Computed values

When gaseous CH3 (name: methyl radical) is calculated with binary-encounter-Bethe (BEB) theory on Hartree-Fock orbitals with an ωB97M-V threshold, the peak value of the total electron ionisation cross-section Q_ion is 3.14 Å².
We ran binary-encounter-Bethe (BEB) theory on Hartree-Fock orbitals with an ωB97M-V threshold on gaseous TiO (name: titanium monoxide) (remark: not checked against measurements; Hartree-Fock's electronic state may differ from DFT's) and found that its peak value of the total electron ionisation cross-section Q_ion is 5.77 Å² and its incident electron energy at maximum ionization cross section is 68 eV.
We ran binary-encounter-Bethe (BEB) theory on Hartree-Fock orbitals with an ωB97M-V threshold on gaseous BMe2(NHMe) (name: dimethyl(methylamino)borane) (remark: not checked against measurements) and found that its peak value of the total electron ionisation cross-section Q_ion is 12.9 Å² and its incident electron energy at maximum ionization cross section is 75 eV.
When gaseous Sn(allyl) (name: (allyl)tin) is calculated with binary-encounter-Bethe (BEB) theory on Hartree-Fock orbitals with an ωB97M-V threshold (remark: not checked against measurements), the peak value of the total electron ionisation cross-section Q_ion is 12.5 Å² and the incident electron energy at maximum ionization cross section is 58 eV.
We ran binary-encounter-Bethe (BEB) theory on Hartree-Fock orbitals with an ωB97M-V threshold on gaseous ZrS (name: zirconium monosulfide) (remark: not checked against measurements; its ionization threshold is unsure; Hartree-Fock's electronic state may differ from DFT's; a ground state's spin is unsure; spin-contaminated) and found that its peak value of the total electron ionisation cross-section Q_ion is 11.3 Å² and its incident electron energy at maximum ionization cross section is 50 eV.
We ran binary-encounter-Bethe (BEB) theory on Hartree-Fock orbitals with an ωB97M-V threshold on gaseous Rh(C2H4) (name: (ethylene)rhodium) (remark: not checked against measurements; Hartree-Fock's electronic state may differ from DFT's) and found that its peak value of the total electron ionisation cross-section Q_ion is 12.3 Å² and its incident electron energy at maximum ionization cross section is 72 eV.
We ran binary-encounter-Bethe (BEB) theory on Hartree-Fock orbitals with an ωB97M-V threshold on gaseous ZrCl3(NEtMe) (name: trichloro(ethylmethylamido)zirconium) (remark: not checked against measurements; Hartree-Fock's electronic state may differ from DFT's) and found that its peak value of the total electron ionisation cross-section Q_ion is 22.3 Å² and its incident electron energy at maximum ionization cross section is 75 eV.
We ran binary-encounter-Bethe (BEB) theory on Hartree-Fock orbitals with an ωB97M-V threshold on gaseous Ni(CO)2(py) (name: dicarbonyl(pyridine)nickel) (remark: not checked against measurements; its ionization threshold is unsure; Hartree-Fock's electronic state may differ from DFT's) and found that its peak value of the total electron ionisation cross-section Q_ion is 19.5 Å² and its incident electron energy at maximum ionization cross section is 94 eV.
When gaseous Hf(SH)4 (name: tetrakis(sulfanyl)hafnium) is calculated with binary-encounter-Bethe (BEB) theory on Hartree-Fock orbitals with an ωB97M-V threshold (remark: not checked against measurements; Hartree-Fock's electronic state may differ from DFT's), the peak value of the total electron ionisation cross-section Q_ion is 19.3 Å² and the incident electron energy at maximum ionization cross section is 63 eV.
When gaseous FeBr2(CO) (name: dibromo(carbonyl)iron) is calculated with binary-encounter-Bethe (BEB) theory on Hartree-Fock orbitals with an ωB97M-V threshold (remark: not checked against measurements; its ionization threshold is unsure; Hartree-Fock's electronic state may differ from DFT's), the peak value of the total electron ionisation cross-section Q_ion is 13.4 Å² and the incident electron energy at maximum ionization cross section is 69 eV.
We ran binary-encounter-Bethe (BEB) theory on Hartree-Fock orbitals with an ωB97M-V threshold on gaseous Sb(SiH3)3 (name: tris(silyl)antimony) (remark: not checked against measurements) and found that its peak value of the total electron ionisation cross-section Q_ion is 18.1 Å² and its incident electron energy at maximum ionization cross section is 56 eV.
We ran binary-encounter-Bethe (BEB) theory on Hartree-Fock orbitals with an ωB97M-V threshold on gaseous BO (name: boron monoxide) (remark: not checked against measurements) and found that its peak value of the total electron ionisation cross-section Q_ion is 3.03 Å² and its incident electron energy at maximum ionization cross section is 87 eV.
When gaseous SiH3(nPr) (name: propylsilane) is calculated with binary-encounter-Bethe (BEB) theory on Hartree-Fock orbitals with an ωB97M-V threshold (remark: not checked against measurements), the peak value of the total electron ionisation cross-section Q_ion is 12.4 Å² and the incident electron energy at maximum ionization cross section is 70 eV.
We ran binary-encounter-Bethe (BEB) theory on Hartree-Fock orbitals with an ωB97M-V threshold on gaseous Ni(PH3) (name: (phosphine)nickel) (remark: not checked against measurements; its ionization threshold is unsure; Hartree-Fock's electronic state may differ from DFT's) and found that its peak value of the total electron ionisation cross-section Q_ion is 8.89 Å² and its incident electron energy at maximum ionization cross section is 85 eV.
When gaseous Zr(SiCl3)Cl3 (name: trichloro(trichlorosilyl)zirconium) is calculated with binary-encounter-Bethe (BEB) theory on Hartree-Fock orbitals with an ωB97M-V threshold (remark: not checked against measurements; Hartree-Fock's electronic state may differ from DFT's), the peak value of the total electron ionisation cross-section Q_ion is 23.6 Å² and the incident electron energy at maximum ionization cross section is 72 eV.
We ran binary-encounter-Bethe (BEB) theory on Hartree-Fock orbitals with an ωB97M-V threshold on gaseous BF2(OH) (name: difluoro(hydroxy)borane) (remark: not checked against measurements) and found that its peak value of the total electron ionisation cross-section Q_ion is 4.86 Å² and its incident electron energy at maximum ionization cross section is 116 eV.